Hf2 O6 Sn1 in Immm, No. 71 was studied in PBEsol, where its formation energy equals -2.8 eV/atom.
Within r2SCAN, cubic BaF2 in Fm-3m, No. 225 is found to have a formation energy of -4.1 eV/atom. In the lab, BaF2 (Fm-3m) shows a formation enthalpy of -1207.1 kJ/mol (298 K).
ordered In0.125Ga0.25Al0.625N in P-42m, No. 111 was studied in PET-MAD-S 1.6 (machine-learned potential), where its formation energy equals -1.2 eV/atom.
Within LDA, La2 O6 Sc1 Ti1 in P4/mmm, No. 123 is found to have a formation energy of -3.7 eV/atom.
Within PBE+D4, Ag1 Li2 Sb1 in Fm-3m, No. 225 is found to have a formation energy of -0.4 eV/atom.
Mo1 Re1 Te4 in R3m, No. 160 was studied in rev-vdW-DF2 (remark: doubtful), where its formation energy equals 0.0 eV/atom.
La1 O3 Y1 in P3m1, No. 156 was studied in LDA, where its formation energy equals -3.8 eV/atom.
Ge4 Si1 Ta3 in P-43m, No. 215 was studied in r2SCAN (remark: doubtful: it includes the strain energy of another functional's geometry), where its formation energy equals 0.8 eV/atom.